First-principles data

When HfTi2Te6 (P-31m) is calculated with rVV10, the formation energy is -0.68 eV/atom.